| formula | space group | method | formation energy per atom [eV per atom] |
|---|---|---|---|
| Mg₄NiGa | I4/mcm | r2SCAN | -0.10 |
| Mg₂Ni₃Sn₃ | P6₃/mcm | r2SCAN | -0.14 |